Computed values

r2SCAN-D4//ωB97X-D3(BJ) predicts that the gas-phase dissociative electron attachment e⁻ + Ru(MeCp)(NH2) → Ru(MeCp) + NH2⁻ (remark: not checked against measurements) has a thermochemical threshold energy at 0 K of 3.48 eV. B2GP-PLYP-D3(BJ)//ωB97X-D3(BJ) predicts that the gas-phase dissociative ionization e⁻ + TaF5(NMe3) → TaF4(NMe3) + F⁺ + 2 e⁻ (remark: not checked against measurements) has a thermochemical threshold energy at 0 K of 23.67 eV. r2SCAN-D4//ωB97X-D3(BJ) predicts that the gas-phase DEA pathway of AlBr3(C2H4) with AlBr3⁻ as the ionic fragment and C2H4 as the neutral fragment (remark: not checked against measurements) has a thermochemical threshold energy at 0 K of -1.12 eV. PBE0-D3(BJ)//ωB97X-D3(BJ) predicts that the gas-phase dissociative electron attachment e⁻ + i-C3F7 → CF3CF + CF3⁻ (parent molecule: heptafluoroisopropyl radical) (remark: not checked against measurements) has a thermochemical threshold energy at 0 K of 2.40 eV. B2GP-PLYP-D3(BJ)//ωB97X-D3(BJ) predicts that the gas-phase dissociative ionization e⁻ + iPr-amd → CH3CHNC(CH3)NCH(CH3)2⁺ + CH3 + 2 e⁻ (parent molecule: the neutral radical of the N,N'-diisopropylacetamidinato ligand) (remark: not checked against measurements) has a thermochemical threshold energy at 0 K of 8.91 eV. ωB97M-V//ωB97X-D3(BJ) gives the electron-impact fragmentation of TaCl4I gas into the cation TaCl4⁺ and the atomic anion I⁻ (remark: not checked against measurements) a thermochemical threshold energy at 0 K of 6.26 eV. ωB97M-V//ωB97X-D3(BJ) gives the gas-phase dissociative electron attachment e⁻ + SbPhCl2 → SbCl2 + Ph⁻ (remark: not checked against measurements) a thermochemical threshold energy at 0 K of 1.80 eV. r2SCAN-D4//ωB97X-D3(BJ) predicts that the gas-phase EI fragmentation pathway GaFCl + e⁻ → GaCl + F⁺ + 2e⁻ (remark: not checked against measurements) has a thermochemical threshold energy at 0 K of 20.80 eV. r2SCAN-D4//ωB97X-D3(BJ) predicts that the gas-phase ion-pair formation e⁻ + AlF3(thf) → AlF3⁻ + THF⁺ + e⁻ (thf: tetrahydrofuran) (remark: not checked against measurements) has a thermochemical threshold energy at 0 K of 9.55 eV. r2SCAN-D4//ωB97X-D3(BJ) predicts that the gas-phase dissociative electron attachment e⁻ + SiH3(NEtMe) → SiH2(NEtMe) + H⁻ (remark: not checked against measurements) has a thermochemical threshold energy at 0 K of 2.88 eV. PBE0-D3(BJ)//ωB97X-D3(BJ) gives the gas-phase dissociative ionization e⁻ + MoOS2 → MoS2 + O⁺ + 2 e⁻ (remark: not checked against measurements) a thermochemical threshold energy at 0 K of 19.47 eV. ωB97M-V//ωB97X-D3(BJ) gives the gas-phase dissociative electron attachment e⁻ + CoCp(N2) → Co(N2)⁻ + Cp (remark: not checked against measurements) a thermochemical threshold energy at 0 K of 3.12 eV. ωB97M-V//ωB97X-D3(BJ) gives the gas-phase dissociative electron attachment e⁻ + ZrCpH3 → ZrCpH2⁻ + H (remark: not checked against measurements) a thermochemical threshold energy at 0 K of 2.44 eV. PBE0-D3(BJ)//ωB97X-D3(BJ) gives neutral loss of H2O on electron ionization of gaseous BH(OH2) (products: BH⁺ + H2O + 2 e⁻) (remark: not checked against measurements; a structure keeps a stray imaginary mode; the neutral has a lower form) a thermochemical threshold energy at 0 K of 10.01 eV. CCSD(T)//ωB97X-D3(BJ) gives the gas-phase EI fragmentation pathway MoF3Cl2 + e⁻ → MoF3Cl + Cl⁺ + 2e⁻ (remark: not checked against measurements; some of this molecule's thresholds have a large triples correction) a thermochemical threshold energy at 0 K of 15.34 eV. ωB97M-V//ωB97X-D3(BJ) predicts that the gas-phase dissociative electron attachment e⁻ + AlMe2Br → AlMeBr⁻ + CH3 (remark: not checked against measurements) has a thermochemical threshold energy at 0 K of 1.90 eV. CCSD(T)//ωB97X-D3(BJ) gives the electron-impact fragmentation of GeHF2Cl gas into the cation GeHFCl⁺ and the atomic anion F⁻ (remark: not checked against measurements) a thermochemical threshold energy at 0 K of 10.62 eV. ωB97M-V//ωB97X-D3(BJ) gives the gas-phase ion-pair formation e⁻ + InMe3(NCMe) → InMe2(NCMe)⁺ + CH3⁻ + e⁻ (NCMe: acetonitrile) (remark: not checked against measurements) a thermochemical threshold energy at 0 K of 7.56 eV. r2SCAN-D4//ωB97X-D3(BJ) predicts that dissociative electron attachment to gas-phase TaF2(NH2) yielding TaF(NH2)⁻ + F (remark: not checked against measurements; a ground state's spin is unsure) has a thermochemical threshold energy at 0 K of 6.01 eV. CCSD(T)//ωB97X-D3(BJ) predicts that the gas-phase dissociative electron attachment e⁻ + Si(iPr)Cl2 → Si(iPr)Cl + Cl⁻ (remark: not checked against measurements) has a thermochemical threshold energy at 0 K of -0.17 eV. B2GP-PLYP-D3(BJ)//ωB97X-D3(BJ) predicts that the electron-impact fragmentation of AlF2I gas into the cation AlFI⁺ and the atomic anion F⁻ (remark: not checked against measurements) has a thermochemical threshold energy at 0 K of 10.86 eV. r2SCAN-D4//ωB97X-D3(BJ) gives the gas-phase dissociative electron attachment e⁻ + SnBrI3 → SnI3 + Br⁻ (remark: not checked against measurements) a thermochemical threshold energy at 0 K of -0.53 eV. CCSD(T)//ωB97X-D3(BJ) predicts that the gas-phase dissociative electron attachment e⁻ + InMe2(nPr) → InMe(nPr)⁻ + CH3 (remark: not checked against measurements) has a thermochemical threshold energy at 0 K of 1.38 eV. B2GP-PLYP-D3(BJ)//ωB97X-D3(BJ) gives the gas-phase dissociative electron attachment e⁻ + IrF → Ir⁻ + F (remark: not checked against measurements; includes a large, rough spin-orbit shift) a thermochemical threshold energy at 0 K of 2.49 eV. PBE0-D3(BJ)//ωB97X-D3(BJ) gives the gas-phase dissociative ionization e⁻ + TeMeBr → TeMe⁺ + Br + 2 e⁻ (remark: not checked against measurements) a thermochemical threshold energy at 0 K of 10.54 eV. B2GP-PLYP-D3(BJ)//ωB97X-D3(BJ) predicts that the gas-phase ion-pair formation e⁻ + Hf(OMe)4(PH3) → Hf(OMe)4⁻ + PH3⁺ + e⁻ (remark: not checked against measurements) has a thermochemical threshold energy at 0 K of 10.68 eV. PBE0-D3(BJ)//ωB97X-D3(BJ) gives the gas-phase ion-pair formation e⁻ + RhH(chd) → RhH⁻ + chd⁺ + e⁻ (chd: 1,3-cyclohexadiene) (remark: not checked against measurements; the double hybrid and the other functionals disagree) a thermochemical threshold energy at 0 K of 9.07 eV. PBE0-D3(BJ)//ωB97X-D3(BJ) gives dissociative electron ionisation of an isolated C2F3I molecule into C2F3⁺, atomic iodine and 2 outgoing electrons (parent molecule: trifluoroiodoethylene) (remark: a ground state's spin is unsure) a thermochemical threshold energy at 0 K of 12.70 eV. PBE0-D3(BJ)//ωB97X-D3(BJ) predicts that the gas-phase dissociative ionization e⁻ + CuCp(py) → CuCp + pyridine⁺ + 2 e⁻ (py: pyridine) (remark: not checked against measurements) has a thermochemical threshold energy at 0 K of 10.59 eV. B2GP-PLYP-D3(BJ)//ωB97X-D3(BJ) predicts that the gas-phase dissociative ionization e⁻ + ZrPhCl3 → ZrPhCl2⁺ (rearranged) + Cl + 2 e⁻ (remark: not checked against measurements) has a thermochemical threshold energy at 0 K of 11.78 eV. ωB97M-V//ωB97X-D3(BJ) predicts that the gas-phase dissociative electron attachment e⁻ + GaCl(AsH3) → Ga(AsH3) + Cl⁻ (remark: not checked against measurements) has a thermochemical threshold energy at 0 K of 1.18 eV. ωB97M-V//ωB97X-D3(BJ) gives the gas-phase DEA pathway from SiCl2(OH) to the fragment anion OH⁻ and its neutral counterpart SiCl2 (remark: not checked against measurements) a thermochemical threshold energy at 0 K of 1.69 eV.